Simulation summary

[optB88-vdW] cubic ZrN, (001)-oriented surface, 11.5 Å thick film: work function = 2.7 eV [experiment: ZrN (Fm-3m): work function = 3.9 eV]
[DFT (LDA)] NbSSe (P-3m1), sheet, 2 layers: work function = 5.9 eV
[DFT-PBEsol] MoW3Ta (#42), (010)-oriented surface, 4.5 Å thick film: work function = 4.7 eV
[DFT-PBE] TiTaSi2 (Immm), (100) surface, 8.9 Å film: work function = 4.0 eV